First-principles data

With DFT-r2SCAN, we obtain for the lithium erbium sulfide LiErS₂ (space group R-3m) a modulus of rigidity of 33 GPa and a Young's modulus of elasticity of 83 GPa.
With DFT-r2SCAN, we obtain for BaNi₂Cu₃ intermetallic (space group Cmcm) a modulus of rigidity of 35 GPa and a Young's modulus of elasticity of 92 GPa.
Calculations on Cu₂FeGeS₄ (space group Pmn2₁) with DFT-r2SCAN yield a modulus of rigidity of 33 GPa and a Young's modulus of elasticity of 88 GPa.
Calculations on Cu₂CdSnSeS₃ (space group Cm) with DFT-r2SCAN yield a modulus of rigidity of 25 GPa and a Young's modulus of elasticity of 66 GPa.